Simulation summary

amorphous 3:2:1 indium-gallium-zinc oxide, Ga atom (bonded to 4 O; 3.25 Å from the defect) at an O vacancy (charge +2; the missing O was bonded to 1 In, 2 Ga and 1 Zn; nearest metals In at 2.3 Å, Zn at 2.4 Å, Ga at 2.6 Å, Ga at 2.7 Å and Ga at 3.1 Å) / DFT (r2SCAN) (remark: such values missed their lab check; a learned potential made the glass; the sign means little, as η is near 1) / quadrupole interaction constant C_Q of the ⁷¹Ga nucleus -18.8 MHz / quadrupolar asymmetry 0.93
amorphous Ga-Zn mixed oxide with a molar Ga-to-Zn ratio of 2:1, Ga atom (bonded to 5 O; 3.51 Å from the defect) at an O vacancy (charge +2; the missing O was bonded to 3 Ga and 1 Zn; nearest metals Ga at 2.4 Å, Ga at 2.4 Å, Ga at 2.5 Å, Zn at 2.7 Å and Zn at 3.0 Å) / HSE06 on r2SCAN geometries (remark: such values missed their lab check; a learned potential made the glass; includes a lasting rearrangement of the glass) / quadrupole interaction constant C_Q of the ⁷¹Ga nucleus 14.3 MHz